{"formula": "AgZn2AlSe4", "sg": "I-42m", "xc": "PBEsol", "remark": "doubtful", "mean electronic dielectric constant ε∞": 7.538, "Tr(κL)/3 at 300 K [W/mK]": 3.644, "κL perpendicular to c at 300 K [W/mK]": 3.761, "c-axis κ_lat at 300 K [W/mK]": 3.409, "average lattice thermal conductivity of the isotopically pure crystal at 300 K [W/mK]": 3.692, "orientationally averaged refractive index in the long-wavelength limit": 2.745}
{"formula": "Ag1 Cu2 Sb1 Te4", "sg": "I-42m", "xc": "PET-OMat-S (machine-learned potential)", "lowest zone-centre optic mode frequency (negative when imaginary) [1/cm]": 39.48}
{"formula": "Au2 Rh1 Sc1", "sg": "P4/mmm", "case": "+1.5% uniaxial strain parallel to [110]", "xc": "mBEEF", "electronic DOS in a window of about ±0.2 eV centered on the Fermi energy [states/eV per atom]": 0.133, "strain energy per atom [meV/atom]": 1.196, "tension-positive uniaxial stress [GPa]": 1.658}
{"formula": "As1 Mo1 O6 Sr1", "sg": "P312", "xc": "r²SCAN", "electronic DOS in a window of about ±0.2 eV centered on the Fermi energy [states/eV per atom]": 0.292}